We ran ωB97M-V/SMD//B3LYP-D4 with no outer waters on [CuF$_3$(OH)]²⁻(aq) (square planar, doublet) and found that its Cu–F Wiberg BO is 0.20 and its Cu–OH Wiberg bond index is 0.29.